First-principles data

crystal & case & functional & remark & core-level Al 2p3/2 binding-energy shift (relative to the substrate's own line) [eV] \\
\hline
amorphous Al2O3 surface with OH at an areal density of 7.2 nm⁻² & surface Al atom (bonded to 4 O, and to O of the adsorbate; 1.8 Å below the adsorbate-free surface's top heavy atom) beside intact adsorbed BuPO3H2, coverage 0.45 per nm² & PBEsol ΔSCF on r²SCAN+rVV10 geometries & its lab check passed, but had no case like this; one small patch, and a learned potential made the glass; the surface is metastable, as it has a lower form & 0.63 \\